First-principles data

When the EuFCl(100) surface in No. 129 (d_slab = 4.0 Å) is calculated with HSEsol, the ionization potential is 4.66 eV. When OsO2Cl2 in I4/mmm is calculated with DFT-LDA, the near-Fermi-level density of states (DOS, window half-width ≈ 0.2 eV) is 0.890 states/eV per atom and the largest on-site spin moment is 0.001 Bohr magnetons. We ran GGA-PBEsol on a neutral vacant Pd site (site 1 of 3) in AuPd₄Ba₂Sb₃ in No. 115 (30-atom host supercell) and found that its avg. 1NN radial relaxation around the defect (+ outward, − inward) is -0.003 Å and its largest atomic shift in the host crystal is 0.156 Å. We ran DFT-LDA on As substituting for S (next to 3 Mo) in TiMo3S2Se6 in Cm (1 in 4) and found that its near-Fermi-level density of states (DOS, window half-width ≈ 0.4 eV) is 0.471 states/eV per atom.